Simulation summary

1. the first transition state in the aqueous cleavage of the Sn-O bond of SnF3-OSi(OH)3 (a cluster model of a silicate of Sn) by HCl, 3 further explicit waters, etchant at 1 mol/L, its parts already together, a path on which the metal first binds the new group; at this point: Sn-Cl forms: ωB97M-V/SMD//B3LYP-D4 Wiberg bond index of the Sn–O bond to the leaving group 0.59, net atomic charge of the tin centre from intrinsic atomic orbitals 2.03 e, IAO charge on the leaving O -1.03 e, Wiberg bond index (WBI) for the incipient Sn–Cl bond 0.25